DFT results

a free-standing (001) film of 6 cation layers cut from tetragonal (P42/nmc) Hf0.5Zr0.5O2, indexed on a 3.6 × 3.6 × 5.2 Å cell, Hf and Zr in alternate planes, with 3 H2O taken up on each face per 26 Å² cell / PBEsol on r2SCAN+rVV10 geometries (remark: not checked against measurements; the film left that phase as it relaxed, and what it became depends on the search) / excess energy per surface area (mean of both faces, relative to the crystal and free H2O at 0 K) -0.666 J/m² / energy relative to the bulk monoclinic (P21/c) phase and free H2O at 0 K -70.9 meV per cation
slab model of the orthorhombic Pbcn HfO2 (011) surface (free-standing, 3 cation layers), 4.9 x 5.7 x 5.2 Å reference cell for hkl, uncovered surfaces / LDA on r2SCAN+rVV10 geometries (remark: not checked against measurements; the film left that phase as it relaxed, and what it became depends on the search) / excess energy per surface area (mean of both faces, relative to the crystal) 1.652 J/m² / energy relative to the bulk monoclinic (P21/c) phase 1485.7 meV per cation / magnitude of the difference between its faces' vacuum levels 0.00 eV
free-standing (001) slab of polar orthorhombic (Pca21) ZrO2 with 4 cation layers, c as the polar axis, unpassivated, surface polarity assigned as cleaved / HSE06 on r2SCAN+rVV10 geometries (remark: not checked against measurements; the film left that phase as it relaxed, and what it became depends on the search) / excess energy per surface area (mean of both faces, relative to the crystal) 1.314 J/m² / energy relative to the bulk monoclinic (P21/c) phase 609.9 meV per cation / vacuum level at the polarization's positive face minus that at its negative face 0.00 eV
a free-standing (001) film of 6 cation layers cut from θ (C2/m) Al2O3, indexed on a 11.8 × 2.9 × 5.6 Å cell, in-plane lattice relaxed, with areas as cut, bare / r2SCAN on r2SCAN+rVV10 geometries (remark: not checked against measurements; the film left that phase as it relaxed, and what it became depends on the search) / excess energy per surface area (mean of both faces, relative to the crystal) 1.998 J/m² / energy relative to the bulk α (corundum, R-3c) phase 409.7 meV per cation / magnitude of the difference between its faces' vacuum levels 0.01 eV
self-standing TiO2(010) film of 2 cationic layers derived from the bulk brookite structure, 9.2 x 5.4 x 5.1 Å reference cell for hkl, uncovered surfaces / PBEsol on r2SCAN+rVV10 geometries (remark: not checked against measurements; the film left that phase as it relaxed, and what it became depends on the search) / excess energy per surface area (mean of both faces, relative to the crystal) 0.785 J/m² / magnitude of the difference between its faces' vacuum levels 0.00 eV